First-principles data

monoclinic RhIr2S4 (C2/m) / r2SCAN / ΔHf: -0.52 eV/atom